Calculated properties

PBEsol predicts that HgS2Ta (P63/mmc, No. 194) (wavelength: 633, thickness: 200) has a colour coordinate b* of -10, a CIELAB chroma C*_ab of 10, a solar absorptivity of a planar surface of 59 %, a T_vis (daylight, 200 nm thick film) of 1 %, a width of the photon-energy interval showing hyperbolic behaviour of 0.00 eV and a reflectivity difference ΔR between polarisations at λ = 633 nm of 3 points. r2SCAN gives AlMgPd2 (Fm-3m, No. 225) (wavelength: 850, thickness: 10) a colour coordinate b* of 30, a CIELAB chroma C*_ab of 31, a solar absorptivity of a planar surface of 23 %, a T_vis (daylight, 10 nm thick film) of 60 %, a width of the photon-energy interval showing hyperbolic behaviour of 0.00 eV and a reflectivity difference ΔR between polarisations at λ = 850 nm of 0 points. r2SCAN gives PtSr2 (Pnma, No. 62) (wavelength: 633, thickness: 10) a colour coordinate b* of 19, a CIELAB chroma C*_ab of 20, a solar absorptivity of a planar surface of 49 %, a T_vis (daylight, 10 nm thick film) of 46 %, a width of the photon-energy interval showing hyperbolic behaviour of 0.00 eV and a reflectivity difference ΔR between polarisations at λ = 633 nm of 11 points. PBEsol predicts that AuSb6Sn3 (R-3m, No. 166) (wavelength: 633, thickness: 10) has a colour coordinate b* of 0.00, a CIELAB chroma C*_ab of 0.00, a solar absorptivity of a planar surface of 10 %, a T_vis (daylight, 10 nm thick film) of 18 %, a width of the photon-energy interval showing hyperbolic behaviour of 0.00 eV and a reflectivity difference ΔR between polarisations at λ = 633 nm of 2 points. PBEsol gives NbNiP8 (P-31c, No. 163) (wavelength: 633, thickness: 10) a colour coordinate b* of 2, a CIELAB chroma C*_ab of 3, a solar absorptivity of a planar surface of 44 %, a T_vis (daylight, 10 nm thick film) of 20 %, a width of the photon-energy interval showing hyperbolic behaviour of 0.00 eV and a reflectivity difference ΔR between polarisations at λ = 633 nm of 0 points. PBEsol predicts that Hf3S6Sr (C2/m, No. 12) (wavelength: 633, thickness: 10) has a colour coordinate b* of -12, a CIELAB chroma C*_ab of 17, a solar absorptivity of a planar surface of 62 %, a T_vis (daylight, 10 nm thick film) of 71 %, a width of the photon-energy interval showing hyperbolic behaviour of 1.03 eV and a reflectivity difference ΔR between polarisations at λ = 633 nm of 9 points. r2SCAN gives Nb9Pd (R-3m) (wavelength: 633, thickness: 10) a colour coordinate b* of 6, a CIELAB chroma C*_ab of 6, a solar absorptivity of a planar surface of 29 %, a T_vis (daylight, 10 nm thick film) of 19 %, a width of the photon-energy interval showing hyperbolic behaviour of 0.00 eV and a reflectivity difference ΔR between polarisations at λ = 633 nm of 8 points. PBEsol predicts that Au2Ba3Ca2Te2 (R-3m, No. 166) (wavelength: 633, thickness: 10) has a colour coordinate b* of -14, a CIELAB chroma C*_ab of 29, a solar absorptivity of a planar surface of 59 %, a light transmittance τ_v for a 10-nm-thick layer of 74 % and a width of the photon-energy interval showing hyperbolic behaviour of 0.00 eV. PBEsol gives Cu4Na3S4 (P2/m, No. 10) (wavelength: 633, thickness: 10) a colour coordinate b* of -5, a CIELAB chroma C*_ab of 5, a solar absorptivity of a planar surface of 72 %, a light transmittance τ_v for a 10-nm-thick layer of 74 % and a width of the photon-energy interval showing hyperbolic behaviour of 1.19 eV. PBEsol predicts that Mg2PdZn (Fm-3m, No. 225) (wavelength: 633, thickness: 10) has a colour coordinate b* of 4, a CIELAB chroma C*_ab of 5, a solar absorptivity of a planar surface of 21 %, a T_vis (daylight, 10 nm thick film) of 25 %, a width of the photon-energy interval showing hyperbolic behaviour of 0.00 eV and a reflectivity difference ΔR between polarisations at λ = 633 nm of 0 points. r2SCAN+rVV10 predicts that BaMg2SnGe (P4/nmm) (wavelength: 633, thickness: 10) has a colour coordinate b* of -6, a CIELAB chroma C*_ab of 6, a solar absorptivity of a planar surface of 49 %, a T_vis (daylight, 10 nm thick film) of 23 %, a width of the photon-energy interval showing hyperbolic behaviour of 0.87 eV and a reflectivity difference ΔR between polarisations at λ = 633 nm of 13 points. PBEsol predicts that BaGaNaNi (Cmcm, No. 63) (wavelength: 633, thickness: 10) has a colour coordinate b* of 10, a CIELAB chroma C*_ab of 10, a solar absorptivity of a planar surface of 42 %, a T_vis (daylight, 10 nm thick film) of 45 %, a width of the photon-energy interval showing hyperbolic behaviour of 0.00 eV and a reflectivity difference ΔR between polarisations at λ = 633 nm of 12 points. r2SCAN+rVV10 predicts that CaIn5N2 (P-3m1, No. 164) (wavelength: 633, thickness: 10) has a colour coordinate b* of 6, a CIELAB chroma C*_ab of 6, a solar absorptivity of a planar surface of 25 %, a T_vis (daylight, 10 nm thick film) of 27 %, a width of the photon-energy interval showing hyperbolic behaviour of 0.13 eV and a reflectivity difference ΔR between polarisations at λ = 633 nm of 18 points. PBE predicts that 1T-LiS2Ti (wavelength: 633, thickness: 10) has a colour coordinate b* of 16, a CIELAB chroma C*_ab of 19, a solar absorptivity of a planar surface of 64 %, a light transmittance τ_v for a 10-nm-thick layer of 67 % and a width of the photon-energy interval showing hyperbolic behaviour of 0.47 eV. r2SCAN gives ReB2-type B2Os (wavelength: 208, thickness: 10) a colour coordinate b* of -3, a CIELAB chroma C*_ab of 4, a solar absorptivity of a planar surface of 51 %, a T_vis (daylight, 10 nm thick film) of 22 %, a width of the photon-energy interval showing hyperbolic behaviour of 0.00 eV and a reflectivity difference ΔR between polarisations at λ = 208 nm of 10 points. PBE gives AlTa8 (I4/mmm, No. 139) (wavelength: 633, thickness: 10) a colour coordinate b* of 10, a CIELAB chroma C*_ab of 10, a solar absorptivity of a planar surface of 36 %, a light transmittance τ_v for a 10-nm-thick layer of 24 % and a width of the photon-energy interval showing hyperbolic behaviour of 0.00 eV.